{"formula": "the reaction NiCp2(g) + 4 SiH3Cl(g) → NiSi2(s) + 2 CpH(g) + 2 SiCl2(g) + 5 H2(g)", "xc": "optB88-vdW//rev-vdW-DF2", "remark": "this method missed its lab check, putting depositions too far uphill", "ΔE_rxn (electronic) [eV]": 0.61, "reaction free energy ΔG(T = 200 °C, pi = 1 bar for each gas) [eV]": -1.82, "reaction free energy ΔG(T = 300 °C, pi = 1 bar for each gas) [eV]": -2.29, "reaction free energy ΔG(T = 400 °C, pi = 1 bar for each gas) [eV]": -2.76}